m-HfO2(-111) surface, modified from bare by replacing O with 2 F (1.5 nm⁻²), recoil ejection of HfF from the surface, Hf at z_top − 1.93 Å (z_top = highest atom), HfF kicked as one unit along the outward normal with its shared ligands, bonded to the surface via 6 Hf-O and 1 F-Hf, A = 1.31 nm², T = 0 K, 25.41 eV recoil, single trajectory, fragment = kicked atoms + ligands that went with them − any that came off / r2SCAN molecular dynamics / force pulling the departing fragment back (at 231.02 fs): -1.43 eV/Å